Computed values

DFT-r2SCAN run on Mn at the Σ5 (210)[001] symmetric tilt grain boundary in fcc Rh, one solute atom per 0.81 nm² (remark: not checked against measurements; the host has moments that may be an artifact) finished: solute segregation energy at the fracture surface, lowest-energy site of both surfaces, relative to a substitutional site in bulk Rh (negative means attraction to the surface) = -0.60 eV